Calculated properties

LaMgAl (P63/mmc, No. 194) / r²SCAN / real permittivity ε′ at 633 nm 3.8 / dielectric loss factor ε″ at 633 nm wavelength 29